Calculated properties

With r²SCAN+rVV10, we obtain for MgAl2I8 (C2/m) a volume of 39 Å³ per atom. With DFT-r2SCAN, we obtain for Ho3Ru2Ge3 (Cmcm) an elastic constant (C11) of 202 GPa, an elastic constant (C12) of 90.4 GPa, an elastic constant (C13) of 64.8 GPa, an elastic constant (C22) of 170 GPa, an elastic constant (C23) of 63.2 GPa and an elastic constant (C33) of 212 GPa.